Simulation summary

Within ωB97M-V//r²SCAN+rVV10, the reaction O-H* + HfCl4 → O-HfCl3* + HCl at a full inhibitor layer of butanethiol (bound by BuSH + OH* → C4H9S* + H2O; 3.8 per nm²), less one molecule per cell, on OH-covered m-HfO$_{2}$($\bar{1}$11) (terminal hydroxyls: 2.3 nm⁻², bridging hydroxyls: 2.3 nm⁻²) (1.31 nm² periodic slab model) (remark: not checked against measurements; from a constrained structure, not a true saddle) is found to have a ΔE‡ relative to the separated reactants of -1.40 eV, an activation energy E$_{a}$ referenced to the adsorbed state of 0.82 eV and an E$_{TS}$(inhibited) − E$_{TS}$(uninhibited), each at its best site of 1.20 eV.